Simulation summary

Within HSE06 on r²SCAN geometries, an O atom (bonded to 1 In and 2 Ga; 2.60 Å from the defect) at interstitial H (charge -1; as H on metal; nearest metals Ga at 1.6 Å, In at 2.6 Å, Ga at 2.7 Å, Zn at 2.7 Å and Ga at 2.8 Å) in a-InGaZnO (In:Ga:Zn = 2:1:1) (remark: such values missed their lab check; a learned potential made the glass; usually not the lowest form at this charge; the sign means little, as η is near 1) is found to have a C_Q (e²qQ/h) of ¹⁷O of -3.82 MHz. Within harmonic transition-state theory on r²SCAN+rVV10//rev-vdW-DF2, CH3CH2I* → CH2CH2I* + H* on Ir(111) precovered with 7.8 CO/nm² (1.03 nm² cell) (remark: the same calculation in rev-vdW-DF2 missed its lab check on clean surfaces' barriers; the barrier may be too high, as the path starts above the reactants' lowest state; the layer rearranges into a higher form than its reference, and a lower one may exist) is found to have a log10 γ (reaction probability per gas-phase collision with the surface, no blocking by the layer, 300 °C) of -8.8. Within HSE06 on r²SCAN geometries, an O atom (bonded to 3 Ga; 2.79 Å from the defect) at interstitial H (charge +1; as a hydroxyl; nearest metals Ga at 2.3 Å, Ga at 2.3 Å, Ga at 2.5 Å, Ga at 2.5 Å and Ga at 3.1 Å) in am-Ga2O3 (remark: such values missed their lab check; a learned potential made the glass) is found to have a C_Q (e²qQ/h) of ¹⁷O of 6.14 MHz. Within HSE06 on r²SCAN geometries, an O atom (bonded to 2 Ga and 1 Zn at 1.83 to 1.95 Å) in a-InGaZnO (In:Ga:Zn = 1:2:1) (defect-free, quenched sample 5) (remark: such values missed their lab check; a learned potential made the glass) is found to have a C_Q (e²qQ/h) of ¹⁷O of 4.81 MHz. a shorted capacitor of polar (Pca21) Hf0.5Zr0.5O2 (001) between W(110) electrodes (8 cation planes thick, ordered alloy, at +1% biaxial strain, bcc W strained to fit the film, abrupt single-domain model, polarization counted from cubic fluorite) was studied in TASK on r²SCAN+rVV10 geometries (remark: the same calculation in r2SCAN+rVV10 missed its lab check; includes any change in the interface's bonding), where its Φn(P away from electrode) − Φn(P toward electrode) equals -0.57 eV. The band of the Si-O stretch of OH bonded to Hf and Si (one mode per cell) at the reacting site before the step O-HfCl3* + NH3 → O-HfCl2(NH2)* + HCl (earlier: HfCl4 binds at O-H and loses Cl as HCl) on α-cristobalite SiO2(101) with 4.9 single silanols per nm² (1.6 nm² cell) was studied in r²SCAN+rVV10, where its mean internuclear distance r of the bonds taking part in the stretch equals 1.675 Å and its longitudinal Cartesian force constant between the bonded atoms equals 18.7 eV/Å². Within r²SCAN+rVV10, wurtzite AlN with Mg on 16.7% of the cation sites and Zr on 16.7% of the cation sites ((0001) film at +3% biaxial strain, one quasi-random Al32Mg8Zr8N48 cell, lowest unconstrained path found for polarization reversal in 48 formula units) is found to have a volume per cation site at the transition state of 23.22 Å³, a transition-state c/a ratio of 1.439 and a calculated electronic band gap (at the transition state) of 2.08 eV. Within HISS, a germanium dangling bond with three silicon neighbors near the interface between SiO2 and relaxed Si0.75Ge0.25(001) (0.5 Å into the Si0.75Ge0.25 from interface 2, total charge +1, reaction: Ge-H + H in a bond of the channel → bare Ge + H2) (remark: one path at one site in one model; may include a change elsewhere in the stack; the same calculation in HSE06 missed its lab check) is found to have a reverse energy barrier of 0.81 eV.